First-principles data

compound  symmetry  case  theory  share of the density of states projected onto magnetic ions at the poorer gap edge in dynamical mean-field theory (0 if there is no gap or a wide band sets it) [%]
cubic Sc3MoO6  No. 206  double counting: following, bands: r2scan, kelvin: 600  r²SCAN+DMFT at 600 K  66